First-principles data

Q: What does r2SCAN on HSE06 geometries give for Tc(Al) in wurtzite AlN (charge +2, spin 1, about C3v symmetry, nucleus: N with 1 Tc at 1.89 Å and 3 Al at 1.95 to 1.97 Å, 1.89 Å from the atom with the most spin, mean of 3 alike)?
A: The quadrupole coupling eQVzz/h of ¹⁴N is 1.29 MHz and the net spin on the atom (in its Voronoi cell) is 0.092 electrons.